- IrSi (space group Pnma), 0.2 at.% excess Ir: RPBE + transition-state theory with r2SCAN vibrations (remark: the same calculation in r2SCAN missed its lab check on diffusion in compounds; the perfect crystal would probably distort at 0 K; a lower path may exist; the crystal distorts easily, so it may depend on the cell; may not be converged with the cell's size) activation energy for net-transport (non-tracer) diffusion of Si along the c axis at 300 °C 1.87 eV, base-10 logarithm of the net-transport diffusion coefficient of silicon along [001], as distinct from its tracer value, in cm²/s at 100 °C -30.6, base-10 logarithm of the net-transport diffusion coefficient of silicon along [001], as distinct from its tracer value, in cm²/s at 300 °C -21.8, base-10 logarithm of the net-transport diffusion coefficient of silicon along [001], as distinct from its tracer value, in cm²/s at 400 °C -19.3